{"formula": "amorphous Al2O3 with 7.2 OH/nm²", "case": "reaction O-H* + MoO2Cl2 → O-MoO2Cl* + HCl at a full inhibitor layer of trichloro(propyl)silane (bound by Si(nPr)Cl3 + H* → SiC3H7Cl2* + HCl; 2.7 per nm²), less one molecule per cell,, 10 Pa gas pressure, 1.11 nm² cell", "xc": "transition-state theory on rev-vdW-DF2//r²SCAN+rVV10", "remark": "not checked against measurements; one patch of a glass that a learned potential made; the slab has a lower form; with estimated vibrations", "−kB d ln k_des/d(1/T) of the gaseous product at 400 °C [eV]": 0.48, "log10[k_des(product) (s⁻¹)] at 400 °C": 12.6}
{"formula": "amorphous Si3N4 with 4.3 NH2 and 4.3 NH per nm², carrying the product of Mo(cht)(CO)3 → Mo(cht)(CO)2* + CO", "case": "reaction Mo(cht)(CO)2* + H2 → Mo(cht)(CO)2(H2) (which leaves the surface), 1.16 nm² cell, gas at 10 Pa", "xc": "transition-state theory on r²SCAN+rVV10", "remark": "not checked against measurements; its edge-sharing tetrahedra may be unusually reactive; one patch of a glass that a learned potential made; the slab has a lower form", "−kB d ln k_des/d(1/T) of the gaseous product at 250 °C [eV]": 0.53, "log10 of the prefactor of desorption of the gaseous product in s⁻¹ at 250 °C": 17.5, "log10[k_des(product) (s⁻¹)] at 250 °C": 12.4}
{"formula": "amorphous SiO2 with 4.1 OH/nm²", "case": "reaction [C4H9O3P]H* + HfCl4 → [C4H9O3P]HfCl3* + HCl at a full inhibitor layer of butylphosphonic acid (bound by BuPO3H2 + OH* → PC4H10O3* + H2O; 3.4 per nm²), 10 Pa gas pressure, 1.45 nm² cell", "xc": "transition-state theory on r²SCAN+rVV10", "remark": "not checked against measurements; a chelated product may be lower; one patch of a glass that a learned potential made; the separated products may be too high; the slab has a lower form; with estimated vibrations", "−kB d ln k_des/d(1/T) of the gaseous product at 250 °C [eV]": 0.43, "log10 of the prefactor of desorption of the gaseous product in s⁻¹ at 250 °C": 15.3, "log10[k_des(product) (s⁻¹)] at 250 °C": 11.2}
{"formula": "amorphous HfO2 with 6.7 OH per nm²", "case": "reaction [C4H4N]* + HfCl4 → Cl* + [C4H4N]HfCl3 at a full inhibitor layer of pyrrole (bound by pyrrole + OH* → C4H4N* + H2O; 3.3 per nm²), 1.19 nm² cell, gas at 10 Pa", "xc": "transition-state theory on ωB97M-V//r²SCAN+rVV10", "remark": "not checked against measurements; in the adsorbed product the ligand only bridges to the surface; one patch of a glass that a learned potential made; other bonds change too; with estimated vibrations", "−kB d ln k_des/d(1/T) of the gaseous product at 250 °C [eV]": 0.93, "log10[k_des(product) (s⁻¹)] at 250 °C": 10.3}